Calculated properties

| Compound | Symmetry | System | Functional | Remark | E(0/−) - E_VBM [eV] | E(−/2−) - E_VBM [eV] |
|---|---|---|---|---|---|---|
| 2H-molybdenum(IV) sulfide | P63/mmc | point defect Hf(Mo) | G0W0 from r2SCAN + r2SCAN+rVV10 relaxation energies | spin-orbit coupling matters here, and is left out; less sure for a partly filled d or f shell; not converged with the cell's size; not checked against measurements | 0.30 | 0.75 |